mBEEF gives Br substituting for O (site 2 of 2) in MgSiO3 post-perovskite (Cmcm) (1 in 36) (remark: doubtful: it includes the strain energy of another functional's geometry) a substitutional energy of 11.3 eV.
DFT-PBEsol predicts that the neutral Ba vacancy (site 1 of 2) in Ba₃Ru₂NiO₉ (P3̄m1, no. 164) (supercell size: 30 atoms, reference: pure elements) (remark: not the ground state; doubtful: a reported test of magnetic order or of stability may not show what is said of it) has an E_f of 6.3 eV.
DFT-PBEsol predicts that Ruddlesden-Popper Ba₂ZrO₄(100) (I4/mmm, no. 139) (8.3 Å thin film) has a surface formation energy of 0.9 J/m2.
DFT (r2SCAN) gives K substituting for Ce in CeMnNi4 (F-43m) (1 in 4) (remark: doubtful: it includes the strain energy of another functional's geometry) a substitutional energy of 4.5 eV.
v2-sregTM gives V₆Mo(100) (C2/m, no. 12) (17.8 Å thin film) a density of states within about 0.2 eV of the Fermi energy of 1.446 states/eV per atom.
DFT-PBEsol gives BaMnAs2O8 (C2/m) (remark: not the ground state) a Debye temperature from elastic constants of 408.2 K.
r2SCAN+SOC predicts that Hf₂TiTaN (P4/mmm, no. 123) has a density of states within about 0.4 eV of the Fermi energy of 0.644 states/eV per atom.
rev-vdW-DF2 gives neutral H at an interstitial site in RbNaPtF₆ (P312, no. 149) (supercell size: 27 atoms, reference: pure elements) (remark: doubtful: it includes the strain energy of another functional's geometry) an E_f of 0.2 eV.
r2SCAN+rVV10 gives NaTl₂CrCl₆(112̄0) (P3̄m1, no. 164) (10.3 Å thin film) a maximum site-projected spin moment of 2.818 Bohr magnetons.
DFT-PBEsol gives a Be substitutional on Ge in thortveitite-type scandium pyrogermanate (1-in-6 replacement) a substitutional energy of 2.8 eV.
WC predicts that a slab cut parallel to the (100) plane of Au₄Cu₅Zn (~13 Å thick, indexed on the ordered crystal's axes, outermost Au replaced by Hg) (remark: doubtful) has a density of states within about 0.2 eV of the Fermi energy of 0.252 states/eV per atom.
hybrid DFT (HSE06) gives a Cl substitutional on Se (6-fold site) in SrCaMnSe₃ (Cmcm, no. 63) (1-in-18 replacement) (remark: not the ground state) a calculated widest band gap in the vicinity of the Fermi level of 2.025 eV, a total spin moment per cell of 29 Bohr magnetons and a maximum site-projected spin moment of 4.380 Bohr magnetons.
DFT (r2SCAN) predicts that Nb₄Ru₅Zn(110) (P4/mmm, no. 123) (8.9 Å thin film) (remark: doubtful) has a density of states within about 0.2 eV of the Fermi energy of 0.584 states/eV per atom.
DFT (LDA) gives a 2D form of PdSe₆I₂ (P1̄, no. 2) (layer count 1) a calculated lowest direct band-gap energy E_dir of 1.216 eV.
r2SCAN+D3(BJ) predicts that HfGe₂BiO₈(100) (I4̄m2, no. 119) (10.2 Å thin film) has a workfunction of 6.9 eV.
PET-OMat-S (machine-learned potential) gives the (001) surface of ZrMoGe (Pnma) (16.6 Å film) a surface formation energy of 2.1 J/m2.